Computed values

With PBE, we obtain for Sr2BiTaO6 (space group Pmm2) (remark: doubtful: it includes the strain energy of another functional's geometry) a formation enthalpy of -2.44 eV/atom.